DFT results

Compound & Space group & Theory & Result \\
\hline
HfPdGe & P6$_3$mc, no. 186 & r²SCAN & net magnetic moment 0.00 μB/atom \\
LiBaSb & P-62m & HSEsol & formation energy -1.06 eV/atom \\